Simulation summary

PBEsol on HSE06 bands run on Al4SbAs3 in P-43m, no. 215, free carriers (electrons) finished: charge-carrier drift mobility μ at a temperature of 300 K = 1200 cm²/(V s), weighted mobility μ_w at 300 K = 120 cm²/(V s), D(300 K) = 31 cm²/s, carrier momentum relaxation time τ_m at T = 300 K = 160 fs, relative contribution of the acoustic branches to electrical resistivity (nearest 5%) = 5, 300 K effective mass for conductivity calculations = 0.23 m_e
PBEsol on HSE06 bands with spin–orbit coupling run on PbS in Pnma, holes finished: μ_drift (∥ a, 300 K) = 56 cm²/(V s), μ_drift (∥ b, 300 K) = 150 cm²/(V s), 300 K charge-carrier drift mobility parallel to the c-axis = 160 cm²/(V s)
PBEsol on HSE06 bands run on ilmenite-type calcium stannate, free carriers (electrons) finished: charge-carrier drift mobility μ at a temperature of 300 K = 150 cm²/(V s), weighted mobility μ_w at 300 K = 35 cm²/(V s), D(300 K) = 3.9 cm²/s, carrier momentum relaxation time τ_m at T = 300 K = 33 fs, relative contribution of the acoustic branches to electrical resistivity (nearest 5%) = 0.00, 300 K effective mass for conductivity calculations = 0.39 m_e
PBEsol on HSE06 bands run on Sn3GeO8 in Immm, no. 71, p-type transport finished: charge-carrier drift mobility μ at a temperature of 300 K = 21 cm²/(V s), weighted mobility μ_w at 300 K = 37 cm²/(V s), D(300 K) = 0.54 cm²/s, carrier momentum relaxation time τ_m at T = 300 K = 18 fs, relative contribution of the acoustic branches to electrical resistivity (nearest 5%) = 5, 300 K effective mass for conductivity calculations = 1.5 m_e
PBEsol on HSE06 bands with spin–orbit coupling run on Sb2TeSe2 in R3m, holes (remark: The mobility isn't shown to be converged with the carriers' mesh of wavevectors; Its two meshes differ by a factor of 1.5 or more, so the mobility and what follows from it may be far off; The power factor isn't converged with the carriers' mesh of wavevectors) finished: charge-carrier drift mobility μ at a temperature of 300 K = 450 cm²/(V s), weighted mobility μ_w at 300 K = 120 cm²/(V s), D(300 K) = 12 cm²/s, carrier momentum relaxation time τ_m at T = 300 K = 58 fs, 300 K effective mass for conductivity calculations = 0.23 m_e, all-valley density-of-states mass m_DOS at 300 K = 0.41 m_e
PBEsol on HSE06 bands with spin–orbit coupling run on zinc blende magnesium selenide, p-type transport finished: charge-carrier drift mobility μ at a temperature of 300 K = 17 cm²/(V s), weighted mobility μ_w at 300 K = 54 cm²/(V s), D(300 K) = 0.44 cm²/s, carrier momentum relaxation time τ_m at T = 300 K = 13 fs, relative contribution of the acoustic branches to electrical resistivity (nearest 5%) = 20, 300 K effective mass for conductivity calculations = 1.4 m_e
PBEsol on HSE06 bands run on chalcopyrite CuGaS2 in I-42d, electrons finished: charge-carrier drift mobility μ at a temperature of 300 K = 890 cm²/(V s), weighted mobility μ_w at 300 K = 78 cm²/(V s), D(300 K) = 23 cm²/s, carrier momentum relaxation time τ_m at T = 300 K = 110 fs, relative contribution of the acoustic branches to electrical resistivity (nearest 5%) = 0.00, 300 K effective mass for conductivity calculations = 0.21 m_e
PBEsol on HSE06 bands with spin–orbit coupling run on chalcopyrite magnesium silicon arsenide, p-type transport finished: μ_drift (∥ a, 300 K) = 340 cm²/(V s), 300 K charge-carrier drift mobility parallel to the c-axis = 670 cm²/(V s)
PBEsol on HSE06 bands run on Al4CO4 in Cmc21, electrons finished: μ_drift (∥ a, 300 K) = 250 cm²/(V s), μ_drift (∥ b, 300 K) = 230 cm²/(V s), 300 K charge-carrier drift mobility parallel to the c-axis = 210 cm²/(V s)
PBEsol on HSE06 bands with spin–orbit coupling run on hexagonal cadmium telluride, p-type transport finished: charge-carrier drift mobility μ at a temperature of 300 K = 95 cm²/(V s), weighted mobility μ_w at 300 K = 41 cm²/(V s), D(300 K) = 2.5 cm²/s, carrier momentum relaxation time τ_m at T = 300 K = 35 fs, relative contribution of the acoustic branches to electrical resistivity (nearest 5%) = 5, 300 K effective mass for conductivity calculations = 0.66 m_e
PBEsol on HSE06 bands with spin–orbit coupling run on MgZnO2 in Pmc2_1, no. 26, p-type transport finished: charge-carrier drift mobility μ at a temperature of 300 K = 5.2 cm²/(V s), weighted mobility μ_w at 300 K = 82 cm²/(V s), D(300 K) = 0.13 cm²/s, carrier momentum relaxation time τ_m at T = 300 K = 9.0 fs, relative contribution of the acoustic branches to electrical resistivity (nearest 5%) = 25, 300 K effective mass for conductivity calculations = 3.0 m_e
PBEsol on HSE06 bands run on chalcopyrite silver aluminum selenide, free carriers (electrons) finished: charge-carrier drift mobility μ at a temperature of 300 K = 590 cm²/(V s), weighted mobility μ_w at 300 K = 41 cm²/(V s), D(300 K) = 15 cm²/s, carrier momentum relaxation time τ_m at T = 300 K = 60 fs, relative contribution of the acoustic branches to electrical resistivity (nearest 5%) = 5, 300 K effective mass for conductivity calculations = 0.18 m_e
PBEsol on HSE06 bands with spin–orbit coupling run on HfZrO4 (HZO) in P2_1, no. 4, p-type transport finished: μ_drift (∥ a, 300 K) = 3.2 cm²/(V s), μ_drift (∥ b, 300 K) = 7.5 cm²/(V s), 300 K charge-carrier drift mobility parallel to the c-axis = 15 cm²/(V s)
PBEsol on HSE06 bands run on Mg2Si in Fm-3m, electrons (remark: The power factor isn't converged with the carriers' mesh of wavevectors) finished: charge-carrier drift mobility μ at a temperature of 300 K = 650 cm²/(V s), weighted mobility μ_w at 300 K = 290 cm²/(V s), D(300 K) = 17 cm²/s, carrier momentum relaxation time τ_m at T = 300 K = 100 fs, relative contribution of the acoustic branches to electrical resistivity (nearest 5%) = 5, 300 K effective mass for conductivity calculations = 0.28 m_e
PBEsol on HSE06 bands run on 1T-zirconium diselenide in P-3m1, no. 164, free carriers (electrons) (remark: The power factor isn't converged with the carriers' mesh of wavevectors) finished: charge-carrier drift mobility μ at a temperature of 300 K = 49 cm²/(V s), weighted mobility μ_w at 300 K = 100 cm²/(V s), D(300 K) = 1.3 cm²/s, carrier momentum relaxation time τ_m at T = 300 K = 15 fs, relative contribution of the acoustic branches to electrical resistivity (nearest 5%) = 5, 300 K effective mass for conductivity calculations = 0.55 m_e
PBEsol on HSE06 bands run on InS in Pnnm, holes (remark: The mobility isn't shown to be converged with the carriers' mesh of wavevectors) finished: μ_drift (∥ a, 300 K) = 97 cm²/(V s), μ_drift (∥ b, 300 K) = 46 cm²/(V s), 300 K charge-carrier drift mobility parallel to the c-axis = 72 cm²/(V s)
PBEsol on HSE06 bands run on chalcopyrite cadmium tin phosphide in I-42d, no. 122, free carriers (electrons) finished: charge-carrier drift mobility μ at a temperature of 300 K = 5500 cm²/(V s), weighted mobility μ_w at 300 K = 150 cm²/(V s), D(300 K) = 140 cm²/s, carrier momentum relaxation time τ_m at T = 300 K = 300 fs, relative contribution of the acoustic branches to electrical resistivity (nearest 5%) = 0.00, 300 K effective mass for conductivity calculations = 0.097 m_e
PBEsol on HSE06 bands run on corundum-type gallium oxide, p-type transport (remark: The power factor isn't converged with the carriers' mesh of wavevectors) finished: charge-carrier drift mobility μ at a temperature of 300 K = 14 cm²/(V s), weighted mobility μ_w at 300 K = 230 cm²/(V s), D(300 K) = 0.36 cm²/s, carrier momentum relaxation time τ_m at T = 300 K = 14 fs, relative contribution of the acoustic branches to electrical resistivity (nearest 5%) = 5, 300 K effective mass for conductivity calculations = 1.8 m_e
PBEsol on HSE06 bands with spin–orbit coupling run on chalcopyrite copper aluminum diselenide, p-type transport finished: charge-carrier drift mobility μ at a temperature of 300 K = 110 cm²/(V s), weighted mobility μ_w at 300 K = 76 cm²/(V s), D(300 K) = 2.8 cm²/s, carrier momentum relaxation time τ_m at T = 300 K = 53 fs, relative contribution of the acoustic branches to electrical resistivity (nearest 5%) = 0.00, 300 K effective mass for conductivity calculations = 0.83 m_e
PBEsol on HSE06 bands run on 2H-copper aluminum oxide, free carriers (electrons) finished: μ_drift (∥ a, 300 K) = 84 cm²/(V s), 300 K charge-carrier drift mobility parallel to the c-axis = 210 cm²/(V s)
PBEsol on HSE06 bands with spin–orbit coupling run on CuAu-I GaAlAs2, free carriers (electrons) finished: charge-carrier drift mobility μ at a temperature of 300 K = 1700 cm²/(V s), weighted mobility μ_w at 300 K = 260 cm²/(V s), D(300 K) = 44 cm²/s, carrier momentum relaxation time τ_m at T = 300 K = 160 fs, relative contribution of the acoustic branches to electrical resistivity (nearest 5%) = 15, 300 K effective mass for conductivity calculations = 0.17 m_e
PBEsol on HSE06 bands with spin–orbit coupling run on polar orthorhombic zirconia, p-type transport finished: charge-carrier drift mobility μ at a temperature of 300 K = 10 cm²/(V s), weighted mobility μ_w at 300 K = 40 cm²/(V s), D(300 K) = 0.26 cm²/s, carrier momentum relaxation time τ_m at T = 300 K = 12 fs, relative contribution of the acoustic branches to electrical resistivity (nearest 5%) = 10, 300 K effective mass for conductivity calculations = 2.1 m_e
PBEsol on HSE06 bands with spin–orbit coupling run on CdI2-type tin diselenide, p-type transport (remark: Along at least one direction, the mobility isn't converged) finished: μ_drift (∥ a, 300 K) = 19 cm²/(V s), 300 K charge-carrier drift mobility parallel to the c-axis = 31 cm²/(V s)
PBEsol on HSE06 bands with spin–orbit coupling run on stibnite antimony trisulfide, p-type transport finished: μ_drift (∥ a, 300 K) = 26 cm²/(V s), μ_drift (∥ b, 300 K) = 58 cm²/(V s), 300 K charge-carrier drift mobility parallel to the c-axis = 45 cm²/(V s)